First-principles data

formula	space group	system	method	remark	result
Si4O5N2/Si(001) interface	-	Si atom (bonded to 3 Si at 2.38 to 2.40 Å; 3.7 Å from the defect's centre; 3.2 Å into the Si from the interface) at a Si vacancy (charge -2; 0.6 Å into the Si from the interface) in a stack	r2SCAN ΔSCF on HSE06 geometries	atoms' shifts narrowly missed their lab check; one small model of the interface; atoms move off their sites; the frozen core made Si's shifts 12% too large in test molecules; not converged with the cell's size	core-level Si 2p binding-energy shift (relative to the same atom without the defect) -1.27 eV
TiAl	P4/mmm	suspended (111)-oriented film, 0.92 nm in thickness,, indices of the four-atom cell, 4 atomic layers	r2SCAN	this method missed its lab check on elements' work functions; magnetic here, unlike the bulk, perhaps spuriously	work function 4.33 eV
the gas-phase dissociative ionization e⁻ + ZnCl2(PH3) → ZnCl(PH3) + Cl⁺ + 2 e⁻	-	-	ωB97M-V//ωB97X-D3(BJ)	not checked against measurements	thermochemical threshold energy at 0 K 17.54 eV
antipolar o-Hf0.5Zr0.5O2 (Pbca) with Ce substituted at 6.25% of the cation sites	-	clamped to the polar phase's (111) plane at +3% biaxial strain, in its own lowest orientation, one quasi-random Hf15Zr15Ce2O64 cell	r2SCAN	not checked against measurements	shortest edge of the pseudocubic cell 5.134 Å; middle edge of the pseudocubic cell 5.160 Å; longest edge of the pseudocubic cell 5.332 Å
an extra Cu atom in organosilicate glass (SiCOH) with one methyl group to three Si	-	charge +1, mean over cells	DD-PBE0 on r2SCAN geometries	not checked against measurements; the glass is a bond-switching model	barrier to migrate 10 Å from its lowest site 0.72 eV
NH2* → NH* + H* over Ir(211) with a NH precoverage of 9.1 per nm²	-	1.09 nm² cell	harmonic transition-state theory on rev-vdW-DF2	this method missed its lab check on clean surfaces' barriers; the layer rearranges into a higher form than its reference, and a lower one may exist	log10 of the forward rate constant in s⁻¹ (200 °C) 2.6; log10 of the forward rate constant in s⁻¹ (300 °C) 4.4; log10 of the forward rate constant in s⁻¹ (400 °C) 5.7; log10 of the backward rate constant in s⁻¹ (300 °C, per site at unit coverages) 9.2
amorphous SiCN:H dielectric whose H atomic fraction is 39% (represented by Si36N22C28H54)	-	reaction Si-H + H2O → Si-OH + H2 of one molecule with one Si-H bond, at one 1.5 Å bond picked as typical, with the attacked Si bonded to 1 H, 1 N and 2 C, and the leaving H to 1 Si, before the molecule comes	r2SCAN+rVV10	the glass is a bond-switching model	Bader charge of the attacked Si 2.77 e; Bader charge of the leaving H -0.67 e
diamond-cubic Ge (Fd-3m) with 3.12% of its atoms replaced by In (1.4×10²¹ cm⁻³)	-	periodic array of neutral dopants, at the undoped r2SCAN lattice, no spin-orbit coupling, conduction band edge taken at L	TASK on r2SCAN geometries	not checked against measurements	Fermi level below the valence band edge 0.509 eV; Fermi level below the conduction band edge 1.181 eV